{"compound": "the coincidence interface of Si-terminated CoSi2(111) with β-Si3N4(0001)", "system": "matched at 4:1 surface cells, rotated by 0°, Si3N4 strained by -1.2% and -1.2%", "method": "PBEsol", "remark": "not checked against measurements; an idealized interface", "work of cleavage in CoSi₂, interfacial layer retained at the interface [J/m2]": 3.26}